Simulation summary

| Formula | Space group | System | Theory | Remark | Result |
|---|---|---|---|---|---|
| CoPt2 | #141 | (001) surface, slab thickness = 11.4 Å | hybrid DFT (HSE06) | - | E_vac − EF 5.01 eV |
| Ti5In2Sb | #139 | neutral Sb vacancy (VSb), relative to the pure elements, supercell of 32 atoms | r2SCAN+SOC | doubtful: it includes the strain energy of another functional's geometry | E_form 5.19 eV |